[HSE06@PBE] ordered Si0.5Ge0.5 (space group C2/m), (001) facet, 13.4 Å slab, dangling bonds saturated with H (remark: doubtful: the cell's symmetry or starting geometry may have kept it from a lower structure): electron affinity χ = 3.35 eV
[r²SCAN] ordered Y2Se0.5S1.5Te (space group C2): bulk modulus = 49 GPa
[PBEsol] KMgBi (space group P4/nmm), neutral K vacancy, 24-atom cell, μ_i = μ_i(pure element): defect formation enthalpy ΔH_f = 1.71 eV
[PBEsol] Ba2SrSTeSe (space group Pm): volume per atom = 34.5 A^3/atom